Within DFT-r2SCAN, orthorhombic AlZn$_{2}$Ba$_{2}$ in Immm is found to have a formation energy of -0.25 eV/atom.
Pt2Al3 in I4/mmm was studied in DFT-PBEsol, where its density of states within about 0.2 eV of the Fermi level equals 0.241 states/eV per atom.
Within DFT-r2SCAN, rhombohedral ordered Mg$_{0.8}$Zn$_{0.2}$Se in R3m is found to have a static dielectric constant of 7.3.
Within DFT-r2SCAN, tetragonal RbHCl$_{2}$ in I4/mcm is found to have a highest zone-centre vibration of the computed cell of 874.3 cm⁻¹.
cubic AlCuNiTa in F$\bar{4}$3m was studied in MACE-MPA-0 (machine-learned potential), where its shear modulus (Hill average) equals 63.90 GPa, its Young's modulus (Hill average) equals 173.2 GPa, its elastic constant C11 equals 241.9 GPa, its elastic constant C12 equals 177.7 GPa, its elastic constant C44 equals 101.0 GPa and its Poisson's ratio (Hill average) equals 0.355.
Within DFT-r2SCAN, rhombohedral Ag$_{3}$Na$_{3}$Sb$_{2}$ in R$\bar{3}$m (remark: without LO-TO splitting) is found to have a highest zone-center phonon frequency of 219 cm-1.
orthorhombic Pt$_{3}$Mo in Pmmn was studied in DFT-r2SCAN (remark: without LO-TO splitting), where its highest zone-center phonon frequency equals 195 cm-1.
monoclinic ZrSn$_{2}$F$_{8}$ in C2/m was studied in DD-r2SCANH+SOC, where its calculated smallest direct gap equals 6.751 eV.
tetragonal Ni$_{2}$TiCa in P4/mmm was studied in MACE-MPA-0 (machine-learned potential) (remark: without LO-TO splitting), where its highest zone-center phonon frequency equals 204 cm-1.
Within DFT-r2SCAN, A15 V3Sb in Pm-3n (remark: without LO-TO splitting) is found to have a highest zone-center phonon frequency of 278 cm-1.
Within r2SCAN+SOC, orthorhombic In$_{6}$PSb$_{5}$ in C222 is found to have a volume of 33.5 Å³/atom.
trigonal HfZnN$_{2}$ in P3m1 (P = 10 GPa) was studied in DFT-r2SCAN, where its lattice constant a equals 3.194 Å, its lattice constant c equals 5.195 Å, its density equals 9.838 g/cm³, its mean distance to the nearest neighbour equals 1.995 Å, its shortest distance from Zn to its first shell of neighbours equals 1.898 Å and its longest distance from Zn to its first shell of neighbours equals 2.098 Å.
CaTi2Ir2 in I4/mmm (at 7.5 GPa) was studied in DFT-PBEsol (remark: without LO-TO splitting), where its highest zone-center phonon frequency equals 328 cm-1.
Within PBEsol+SOC, cubic Zn$_{3}$V in Fm$\bar{3}$m (remark: doubtful: differences from other cells or methods may come from unequal k-meshes, smearings or other settings) is found to have a largest spin moment on one atom of 2.026 μB.
Within DFT-HSE06, monoclinic LiC$_{2}$O$_{2}$ in C2/m (-1% (010) biaxial strain) (remark: without LO-TO splitting) is found to have a highest zone-center phonon frequency of 1909 cm-1.
Within r2SCAN+D3(BJ), monoclinic BiSbSe$_{2}$Te in Cm is found to have a hole mass (harmonic mean over directions) of 0.404 m_e, a highest zone-centre vibration of the computed cell of 183.5 cm⁻¹ and an energy of mixing from Sb2Se2Te and Bi2Se2Te in the R3m structure of 1.761 meV/atom.
Within DFT-r2SCAN, rhombohedral CaSb$_{2}$SnO$_{6}$ in R3 (remark: doubtful) is found to have a static dielectric constant of 7.8.
Within DFT-PBEsol, monoclinic AgLaCaSe$_{3}$ in P2$_{1}$/m (lattice parameters set to CaLaAgTe$_{3}$ values) is found to have a calculated smallest direct gap of 1.340 eV.
Within DFT-r2SCAN, tetragonal ordered Pd$_{2}$Si$_{0.25}$Ge$_{0.75}$ in I4mm is found to have a calculated band gap of 0.00 eV.
Within PET-OMat-S (machine-learned potential), tetragonal VTa$_{2}$C$_{3}$ in P4/nmm is found to have a lowest optical phonon at the zone centre (negative if imaginary) of 78.11 cm⁻¹.
La4CuAu2Ge in Pmm2 was studied in DFT-r2SCAN, where its volume equals 27.2 Å³/atom.
hexagonal Zn$_{6}$TiMg$_{2}$ in P6/mmm was studied in HISS, where its volume equals 16.2 Å³/atom.
tetragonal KCs$_{2}$OCl in P4/mmm was studied in DFT-r2SCAN, where its mean electron effective mass equals 0.43 m_e.
orthorhombic RuTa in Pmmn (lattice parameters set to MoRu values) was studied in DFT-r2SCAN, where its density of states within about 0.2 eV of the Fermi level equals 1.111 states/eV per atom and its mean Fermi velocity equals 3.902 10⁵ m/s.